DFT results

Within LDA, the (11-20) surface of RbGeO6I (P312) (7.6 Å film) is found to have a calculated minimum direct band gap of 1.149 eV.